Computed values

DFT-r2SCAN gives the (211) surface of Ni2TaGa (Fm-3m) (no spin) a WF of 4.44 eV. r²SCAN+rVV10 gives BaAl(BO3)F2 (P63/m) a ΔH<sub>f</sub> of -3.50 eV/atom. As measured, V6O13 (C2/m) has a formation enthalpy of -4455 kJ/mol. DFT-HSE06 gives hexavanadium tridecaoxide (C2) a ΔH<sub>f</sub> of -2.50 eV/atom. DFT-r2SCAN gives the Ho<sub>6</sub>NiSe<sub>5</sub>(11-1) surface (C2/m) (spin polarisation off) an E<sub>surf</sub> of 0.83 J/m^2. DFT-r2SCAN gives the BaAs<sub>2</sub>(001) surface (Pc) (remark: may be polar) an E<sub>surf</sub> of 0.52 J/m^2. When AgInSe2 (I-42d) is measured, the formation enthalpy is -241.8 kJ/mol. DFT-r2SCAN predicts that chalcopyrite silver indium selenide has a ΔH<sub>f</sub> of -0.54 eV/atom. DFT-r2SCAN predicts that EuIrIn<sub>2</sub> (Cmcm) has a volume per atom of 23.0 Å^3/atom. r²SCAN+U predicts that SrFeSbO5 (Pbam) has a volume per atom of 13.2 Å^3/atom. DFT-r2SCAN predicts that Hf<sub>5</sub>AgBi<sub>3</sub> (P6<sub>3</sub>/mcm) has a volume per atom of 21.8 Å^3/atom. r²SCAN+D4 gives BiGeTe3 (P-31m) a ΔH<sub>f</sub> of -0.19 eV/atom. DFT-r2SCAN gives BaMg<sub>2</sub>O<sub>3</sub> (Cmc2<sub>1</sub>) a calculated E<sub>g</sub> of 4.23 eV. DFT-r2SCAN predicts that the (100) surface of MgMo2O5 (Cmcm) has an E<sub>surf</sub> of 0.86 J/m^2. DFT-r2SCAN gives double perovskite Ca<sub>2</sub>NiOsO<sub>6</sub> a volume per atom of 11.2 Å^3/atom. HSE06, with r²SCAN's spin-orbit correction gives Sc2TeSe2 (Fddd) (light: lamp, lifetime: 1, gap: HSE06, bands: semilocal) a calculated band-gap energy (E<sub>g</sub>) in the PV cell of 0.71 eV. DFT-r2SCAN gives Ca3CoRhO6 (R-3c) a volume per atom of 11.8 Å^3/atom. DFT-HSE06 gives Sr<sub>2</sub>BN<sub>2</sub>Br (R-3m) a calculated direct band gap of 4.03 eV.